DFT results

compound & space group & system & lab value & theory & result \\
\hline
6R-tantalum diselenide & R3m, no. 160 & Te atom occupying a Ta lattice site (site 2 of 2), 1/8 substitution & - & r²SCAN+D3(BJ) & lattice parameter a 3.535 angstrom; c 37.93 angstrom; mean distance between the dopant and its 6 nearest neighbours 2.771 angstrom; atomic volume change ΔΩ/Ω$_{0}$ 4.202 % \\
NiTeS & P3m1 & - & - & r²SCAN+D3(BJ) & lattice parameter a 3.603 angstrom; c 4.920 angstrom; ρ$_{calc}$ 6.556 g/cm3; nearest-neighbor distance averaged over all atoms 2.391 angstrom; avg. interlayer spacing 4.920 angstrom \\
ordered PbS$_{0.5}$Te$_{0.5}$ & P-1, no. 2 & - & - & r2SCAN meta-GGA & lattice parameter a 4.414 angstrom; lattice constant b 7.600 angstrom; c 7.699 angstrom \\
BeCdSe$_{2}$ & I-42d, no. 122 & Ga atom occupying a Be lattice site, 1/8 substitution & - & r2SCAN meta-GGA & lattice parameter a 5.783 angstrom; c 11.00 angstrom; mean distance between the dopant and its 4 nearest neighbours 2.529 angstrom; atomic volume change ΔΩ/Ω$_{0}$ 3.308 % \\
MoAl$_{5}$ & C2/c, no. 15 & Sb atom occupying a Mo lattice site, 1/6 substitution & - & r2SCAN meta-GGA & lattice parameter a 8.554 angstrom; lattice constant b 4.928 angstrom; c 9.339 angstrom; mean distance between the dopant and its 12 nearest neighbours 2.898 angstrom; atomic volume change ΔΩ/Ω$_{0}$ 3.016 % \\
pyrite-type GeN$_{2}$ & - & Ta atom occupying a Ge lattice site, 1/8 substitution & - & r2SCAN meta-GGA & lattice parameter a 4.739 angstrom; mean distance between the dopant and its 6 nearest neighbours 2.101 angstrom; atomic volume change ΔΩ/Ω$_{0}$ 3.962 % \\
CsZnAs & P63/mmc & - & - & r2SCAN meta-GGA & lattice parameter a 4.251 angstrom; c 11.82 angstrom \\
Nb$_{3}$Mo$_{13}$ & Amm2, no. 38 & - & - & r2SCAN meta-GGA & lattice parameter a 8.990 angstrom; lattice constant b 6.352 angstrom; c 8.977 angstrom \\
Y$_{6}$ScInN$_{8}$ & P2/m, no. 10 & O atom occupying a N lattice site (site 3 of 4), 1/16 substitution & - & r2SCAN meta-GGA & lattice parameter a 5.898 angstrom; lattice constant b 3.414 angstrom; c 11.26 angstrom; mean distance between the dopant and its 6 nearest neighbours 2.438 angstrom; atomic volume change ΔΩ/Ω$_{0}$ -0.328 % \\
In$_{2}$AlP$_{2}$Sb & Cm, no. 8 & Ge atom occupying a Sb lattice site, 1/5 substitution & - & r2SCAN meta-GGA & lattice parameter a 7.295 angstrom; lattice constant b 12.58 angstrom; c 4.194 angstrom; mean distance between the dopant and its 4 nearest neighbours 2.548 angstrom; atomic volume change ΔΩ/Ω$_{0}$ -1.429 % \\
chalcopyrite magnesium germanium phosphide & - & Ni atom occupying a Ge lattice site, 1/8 substitution & - & r2SCAN meta-GGA & lattice parameter a 5.781 angstrom; c 10.38 angstrom; mean distance between the dopant and its 4 nearest neighbours 2.200 angstrom; atomic volume change ΔΩ/Ω$_{0}$ -1.377 % \\
chalcostibite copper antimony disulfide & - & I atom occupying a S lattice site (4-fold site), doped with 12.5% iodine & - & r2SCAN meta-GGA & lattice parameter a 6.233 angstrom; lattice constant b 3.766 angstrom; c 15.38 angstrom; mean distance between the dopant and its 2 nearest neighbours 2.642 angstrom; atomic volume change ΔΩ/Ω$_{0}$ 7.411 % \\
CsCeCdSe$_{3}$ & Cmcm, no. 63 & Ba atom occupying a Cs lattice site, 1/6 substitution & - & DFT (PBEsol) & lattice parameter a 4.374 angstrom; lattice constant b 15.38 angstrom; c 11.23 angstrom; mean distance between the dopant and its 13 nearest neighbours 3.852 angstrom; atomic volume change ΔΩ/Ω$_{0}$ -2.506 % \\
Mn$_{2}$Fe$_{5}$Co & I4/mmm, no. 139 & - & - & r2SCAN meta-GGA & lattice parameter a 5.817 angstrom; c 5.811 angstrom \\
Na$_{3}$TeF & R-3m, no. 166 & - & - & r2SCAN meta-GGA & lattice parameter a 6.586 angstrom; c 8.072 angstrom \\
Sc3HfPt12 & P4/mmm & - & - & r2SCAN meta-GGA & lattice parameter a 3.988 angstrom; c 15.95 angstrom \\
Ge$_{2}$Si & Cm, no. 8 & Ga atom occupying a Si lattice site (site 2 of 4), doped with 12.5% gallium & - & r2SCAN meta-GGA & lattice parameter a 20.47 angstrom; lattice constant b 3.924 angstrom; c 6.541 angstrom; mean distance between the dopant and its 4 nearest neighbours 2.413 angstrom; atomic volume change ΔΩ/Ω$_{0}$ 0.501 % \\
TiFePd$_{4}$ & Cmmm, no. 65 & - & - & r2SCAN meta-GGA & lattice parameter a 3.900 angstrom; lattice constant b 11.39 angstrom; c 3.935 angstrom \\
Pt$_{3}$SSe$_{2}$Te$_{3}$ & Cm, no. 8 & - & - & r²SCAN+rVV10 & lattice parameter a 12.21 angstrom; lattice constant b 3.878 angstrom; c 8.453 angstrom \\
PdPtGe & I-4m2 & Co substituting for Pt, 12.5% Co & - & r2SCAN meta-GGA & lattice parameter a 4.124 angstrom; c 5.724 angstrom; mean distance between the dopant and its 10 nearest neighbours 2.703 angstrom; atomic volume change ΔΩ/Ω$_{0}$ -1.631 % \\
lead selenide & P6$_{3}$/mmc, no. 194 & - & PbSe (Fm-3m): density = 8.1 g/cm³ (300 K) & r2SCAN meta-GGA & lattice parameter a 4.229 angstrom; c 7.632 angstrom; ρ$_{calc}$ 8.039 g/cm3; nearest-neighbor distance averaged over all atoms 3.099 angstrom; mean bond length at the Pb site for 6-fold coordination 3.099 angstrom \\
Al6P5Sb & P3m1 & Se substituting for P (site 5 of 5), 1 in 15 & - & r2SCAN meta-GGA & lattice parameter a 3.955 angstrom; c 19.42 angstrom; mean distance between the dopant and its 4 nearest neighbours 2.543 angstrom; atomic volume change ΔΩ/Ω$_{0}$ 0.469 % \\
Co3NiCu2 & P-6m2 & - & - & r2SCAN meta-GGA & lattice parameter a 2.475 angstrom; c 12.34 angstrom; ρ$_{calc}$ 9.200 g/cm3; nearest-neighbor distance averaged over all atoms 2.466 angstrom; shortest interatomic contact 2.458 angstrom \\
Pd8Ga2Ge & Immm & - & - & r2SCAN meta-GGA & lattice parameter a 4.093 angstrom; lattice constant b 7.044 angstrom; c 11.46 angstrom; ρ$_{calc}$ 10.69 g/cm3; nearest-neighbor distance averaged over all atoms 2.573 angstrom; shortest interatomic contact 2.548 angstrom \\